| compound | symmetry | system | measured | functional | result |
|---|---|---|---|---|---|
| NaMgH3 | Pnma | - | - | HSE06 | calculated lowest direct bandgap 4.57 eV |
| YMgSi (yttrium magnesium silicide) | No. 139 | (1 1 0) face | - | r²SCAN | work function φ 2.94 eV |
| Ba2HfTiO6 | Fm-3m | (110) surface | - | r²SCAN | E_surf 1.32 J m-2 |
| Si: silicon with 2 Pd and 1 H added, in charge state +1, structure dd74fc | - | - | - | PBEsol | energy relative to the initial configuration -0.77 eV |
| PbUSe3 | Pnma | - | - | r²SCAN+rVV10 | formation energy -1.16 eV atom⁻¹ |
| NaBiO₃ (sodium bismuth oxide) | No. 63 | - | NaBiO3 (R-3): density = 6.5 g/cm³ (given as relative density) | r²SCAN | mass per unit volume 7.05 g cm⁻³; decomposition energy (negative if stable) 46 meV atom⁻¹; E_coh 3.59 eV atom⁻¹ |
| RaBa₃O₄ (radium barium oxide) | No. 221 | - | - | r²SCAN | calculated E_g 2.20 eV |
| PdCu2 | P-3m1 | - | - | PBE | calculated E_g 0.00 eV |